Si at the Σ17(410)[001] STGB in fcc Cu, one solute atom per 0.79 nm²
functional: DFT-PBEsol
remark: only its sign in r2SCAN was checked against measurements
effect of solute on work of separation, per solute atom, Rice-Wang (positive = cohesion-enhancing, negative = embrittling), without solute rearrangement to other surface sites: 0.05 eV

F at the Σ5 (001) twist grain boundary in bcc Mo, one solute atom per 0.99 nm²
functional: DFT (r2SCAN)
remark: only its sign was checked against measurements
solute-induced change in the work of separation per solute atom in the Rice-Wang model, lowest-energy site on either fracture surface (negative = embrittling): -3.18 eV
segregation-induced change in ideal work of fracture per unit area, solute at its most stable site on either fracture surface: -0.51 J/m^2